Calculated properties

Calculations on Fe6In2B (iron indium boride) (P-62m, no. 189) with PBEsol yield a volume of 12.9 Å³ per atom. Calculations on the (100) surface of YInO3 (Pnma) (5.8 Å film) with MACE-MPA-0 (machine-learned potential) yield a surface energy of 1.16 J/m². With SevenNet-l3i5 (machine-learned potential), we obtain for TiVC2 (titanium vanadium carbide) (P63/mmc, no. 194) (remark: without LO-TO splitting) a highest zone-center phonon of 676 cm⁻¹. Calculations on B2 C1 Y1(100) surface (Pbam, no. 55) (13.4 Å film) with HSE06 yield a work function of 2.97 eV.